Compound  Symmetry  System  Theory  Remark  Result
amorphous 1:2:1 indium-gallium-zinc oxide  -  Ga atom (bonded to 4 O; 3.65 Å from the defect) at an O vacancy (charge +2; the missing O was bonded to 1 In, 1 Ga and 1 Zn; nearest metals Zn at 2.5 Å, In at 2.8 Å, Ga at 2.9 Å, Ga at 3.2 Å and Zn at 3.3 Å)  HSE06 on r2SCAN geometries  such values missed their lab check; a learned potential made the glass; the sign means little, as η is near 1  quadrupole coupling C_Q of ⁷¹Ga 26.0 MHz
the first transition state in the aqueous oxidation of the Si-Si bond of SiF2-Si on an edge of a ten-atom cage cut from silicon and capped with H, as on a (100) face (a cluster model of silicon) by peracetic acid with HF  -  3 further explicit waters, etchant at 1 mol/L, its parts already together, multistep oxidation; at this point: Si-O forms and H transfer  ωB97M-V/SMD//B3LYP-D4  -  Si-Si Wiberg bond order (bond to the leaving group) 0.90; intrinsic atomic orbital charge on the central Si 1.19 e; intrinsic atomic orbital charge on the leaving Si -0.03 e; Si-O Wiberg bond order (forming bond) 0.28
Si at the Cu Σ11 (332) symmetric tilt GB with [1-10] tilt axis (fcc)  -  Cu substitutional site, 1.4 Å off the boundary plane, 1 solute/1.20 nm²  r2SCAN  this method missed its lab check  segregation energy from a substitutional site in bulk Cu (negative if bound) -0.08 eV
amorphous ternary oxide containing gallium and zinc in a mole ratio of 1 to 5  -  Zn atom (bonded to 3 O at 1.80 to 2.03 Å), quenched structure 3, no defects  r2SCAN  such values missed their lab check; a learned potential made the glass; the sign means little, as η is near 1  quadrupole coupling C_Q of ⁶⁷Zn -47.5 MHz; field-gradient asymmetry η 0.99
antipolar orthorhombic (Pbca) ZrO2 with Ba on 6.25% of the cation sites and Nb on 12.5% of the cation sites  -  stress-free, one quasi-random Zr26Nb4Ba2O64 cell  HSE06 on r2SCAN+rVV10 geometries  not checked against measurements  energy relative to the polar Pca21 phase -10.1 meV per formula unit
β-Si<sub>3</sub>N<sub>4</sub>(0001) terminated with 6.0 NH<sub>2</sub>/nm² and 6.0 NH/nm²  -  etch step (*N)2TiF2 + HF(g) + H2O(g) → (*N)TiF3 + *NH + H2O(g) (HF breaking the Ti-N back bond, with H2O as the proton's relay; once the site has reacted with 1 HF; Ti in place of the reacting Si atom; the site also has a dative bond to *NH2), 1.50 nm² supercell  rev-vdW-DF2//r2SCAN+rVV10  not checked against measurements; other bonds change too  reaction energy (from the separated reactants to the separated products, at the best site found) -1.52 eV
4H-SiC  -  S replacing C complexed with vanadium replacing Si, 4H polytype, charge +2, spin 1/2, on the quasi-cubic site of C and the quasi-cubic site of Si, about Cs symmetry, nucleus: C with 3 Si at 1.87 to 1.92 Å and 1 V at 1.88 Å, 1.88 Å from the atom with the most spin  PBEsol on HSE06 geometries  -  isotropic ¹³C hyperfine coupling a -11.6 MHz; axial ¹³C hyperfine coupling b (A∥ = a + 2b) -1.43 MHz; net spin on the atom (in its Voronoi cell) -0.028 electrons
cubic ordered In<sub>0.25</sub>Al<sub>0.75</sub>As  P-43m  Si<sub>Al</sub>, ordered compound, μ<sub>i</sub> set to the pure elements  HSE06  not checked against measurements  formation energy with Fermi level in mid gap 1.47 eV; most stable charge with Fermi level in mid gap 1 e; formation energy with Fermi level at valence band top (charge +1) 0.39 eV; formation energy with Fermi level at valence band top (charge -1) 4.44 eV
quartz (SiO<sub>2</sub>)  P3<sub>2</sub>21  Vac<sub>O</sub>-Vac<sub>Si</sub> complex, global-minimum configuration found for each charge state  HSEsol  depends on the cell's size; not checked against measurements  relaxation volume (charge 0) -35.2 Å³; slope of the formation energy with tensile biaxial strain in the (001) plane (charge 0) -66 meV/%; slope of the formation energy with tensile strain under uniaxial stress along [100] (charge 0, minimum over orientations) -111 meV/%; slope of the formation energy with tensile strain under uniaxial stress along [100] (charge 0, maximum over orientations) 91 meV/%
baddeleyite (ZrO<sub>2</sub>)  -  Ti<sub>Zr</sub>, overall spin moment 1 μB when the defect charge is -1, 2 μB when it is -2  HISS  -  mass-weighted displacement ΔQ between the charge states (-1/-2) 1.38 amu^½ Å; largest displacement of an atom between the charge states (-1/-2) 0.12 Å
initially pristine α-Al<sub>2</sub>O<sub>3</sub>(0001) with HF adsorbed at 7.3 nm⁻²  -  reaction HF(g) → HF(surface, split or whole), 1.37 nm² supercell  RPBE//r2SCAN+rVV10  not checked against measurements; a rebuilt layer, which a real surface needn't reach  mean reaction energy (from 5.1 per nm² up to this coverage) -1.32 eV
H-terminated diamond(100)-(2×1), one H per dimer atom, after adsorption of 2.0 HF per nm²  -  removal of one surface atom as CH2(g), 1.01 nm² supercell  HSE06//r2SCAN+rVV10  not checked against measurements; a rebuilt layer, which a real surface needn't reach; an upper bound  removal energy (at the easiest site found, with any ligands taken from the surface) 6.18 eV
surface reaction SiH<sub>2</sub>Cl<sub>2</sub>* → SiHCl<sub>2</sub>* + H* over CoSi(100) (Co/Si termination) at a Me-amd coverage of 3.2 per nm²  -  1.56 nm² cell, Me-amd: N,N'-dimethylacetamidinate  optB88-vdW//rev-vdW-DF2  the same calculation in rev-vdW-DF2 missed its lab check on clean surfaces' barriers; the layer rearranges into a lower form than its reference; the layer has a lower arrangement that the search missed; only an estimate, as no saddle converged  reverse activation barrier from the separately adsorbed products 0.53 eV
the reaction Ru(EtCp)(dmpd)* + O* → Ru(cyclo[C(CH2CH3)CCHCHCH])(dmpd)* + OH* on Ru(10-15) precovered with 5.9 O per nm²  -  1.69 nm² cell, dmpd: 2,4-dimethylpentadienyl  RPBE//rev-vdW-DF2  the layer rearranges into a higher form than its reference, and a lower one may exist; the barrier may be far too high, as the path may not begin at the reactant's lowest pose; the search may have missed a lower arrangement of the layer  activation barrier from the separately adsorbed reactants 2.45 eV
amorphous ternary oxide containing indium and zinc in a mole ratio of 1 to 5  -  Zn atom (bonded to 3 O; to 4 O without the defect; 2.51 Å from the defect) at an O vacancy (charge 0; the missing O was bonded to 1 In and 3 Zn; nearest metals In at 2.1 Å, Zn at 2.2 Å, Zn at 2.5 Å, Zn at 2.7 Å and Zn at 3.1 Å)  HSE06 on r2SCAN geometries  such values missed their lab check; a learned potential made the glass; it may ionize in a larger cell  quadrupole coupling C_Q of ⁶⁷Zn 55.1 MHz
reaction Ru(tmm)(CO)* → Ru(CO)* + tmm* on Al/Ru-terminated RuAl(110)  -  tmm: trimethylenemethane  RPBE//rev-vdW-DF2  this method puts whole depositions too far uphill  reaction energy (each species adsorbed separately) 0.72 eV
an O vacancy near the interface of SiO2 on relaxed Si0.25Ge0.75(001)  -  0.1 Å into the Si0.25Ge0.75 from interface 1, total charge +1, reaction: Si-H-Si → Si-Si + H on a nearby anion  HISS + transition-state theory with a kT/h prefactor  one path at one site in one model; not checked against measurements  log10 of the zero-point-corrected forward rate per second (at 125 °C) -13.5; log10 of the zero-point-corrected forward rate per second (at 400 °C) -2.5
short-circuited Mo(110)/Pca2_1-Hf<sub>0.5</sub>Zr<sub>0.5</sub>O<sub>2</sub>(001)/Mo(110) heterostructure  -  8 cation planes thick, ordered alloy, bcc Mo strained to fit the film, single domain, polarization counted from cubic fluorite, with Sn in place of all the outermost cations at its top interface, polarized away from the top interface  r2SCAN+rVV10  not checked against measurements; an interface reacted  out-of-plane polarization in the film's middle as a share of the bulk's 81 %
polar orthorhombic ZrO<sub>2</sub> (space group 29) with cation-site Tm at 6.25% and compensating O vacancies on 1.56% of the O sublattice  -  mechanically free, single Zr<sub>30</sub>Tm<sub>2</sub>O<sub>63</sub> SQS, monodomain, long axis as 1, polarization as 3, sign of P taken from the fluorite reference  r2SCAN  not checked against measurements  elastic constant C44 80 GPa; elastic constant C55 72 GPa; elastic constant C66 107 GPa
gas-phase SiH<sub>2</sub>Cl<sub>2</sub> activation by IrCl(CO)<sub>3</sub> through oxidative addition to yield IrH(SiHCl<sub>2</sub>)Cl(CO)<sub>3</sub>  -  -  transition-state theory with Eckart tunneling on PW6B95-D3(BJ)//ωB97X-D3(BJ)  the same calculation in ωB97M-V missed its lab check on rates; may be far slower at low pressure  log10 of the rate constant in cm³ molecule⁻¹ s⁻¹ (100 °C, high-pressure limit) -18.4; log10 of the rate constant in cm³ molecule⁻¹ s⁻¹ (200 °C, high-pressure limit) -17.7; log10 of the rate constant in cm³ molecule⁻¹ s⁻¹ (300 °C, high-pressure limit) -17.3; log10 of the rate constant in cm³ molecule⁻¹ s⁻¹ (400 °C, high-pressure limit) -16.9
amorphous 3:2:1 indium-gallium-zinc oxide  -  O atom (bonded to 2 In and 1 Ga; to 2 In and 2 Ga without the defect; 3.64 Å from the defect) at interstitial H (charge -1; as a hydroxyl; nearest metals Ga at 2.5 Å, In at 2.7 Å, In at 2.9 Å, In at 2.9 Å and In at 3.0 Å)  r2SCAN  such values missed their lab check; a learned potential made the glass; it may ionize in a larger cell; metals trap two of the electrons, and in HSE06 such forms are almost never as stable as charge +1; includes a lasting rearrangement of the glass  quadrupole coupling C_Q of ¹⁷O 5.66 MHz; field-gradient asymmetry η 0.85
amorphous InGaZnO<sub>4</sub> capped with amorphous Al<sub>2</sub>O<sub>3</sub>  -  O atom (bonded to 3 Al at 1.75 to 2.02 Å; 2.8 Å from the defect's centre; 3.1 Å into the amorphous Al2O3 from the interface) at an O vacancy (charge 0; 2.0 Å into the amorphous Al2O3 from the interface) in a stack  HSE06 ΔSCF  atoms' shifts narrowly missed their lab check; one small model of the interface; includes a wider rearrangement of the stack; not converged with the cell's size  core-level O 1s binding-energy shift (relative to the mean line inside the amorphous Al2O3 without the defect) 0.03 eV
Si dangling bond (backed by three N) with the Si replaced by P, near the interface of Si<sub>3</sub>N<sub>4</sub> on the polar faces of GaN  -  5.1 Å into amorphous Si<sub>3</sub>N<sub>4</sub> from interface 2 (N face, (000-1), of GaN)  TASK  one site in one model; shallow levels aren't counted; the defect moves or rebonds away from this site  stable charge with the Fermi level at the VBM of GaN 2 e; stable charge with the Fermi level at the CBM of GaN -1 e
amorphous In-Ga-Zn oxide (In:Ga:Zn = 4:1:1)  -  O atom (bonded to 3 In at 2.06 to 2.14 Å), defect-free, quenched sample 6  HSE06 on r2SCAN geometries  such values missed their lab check; a learned potential made the glass  quadrupole coupling C_Q of ¹⁷O 4.26 MHz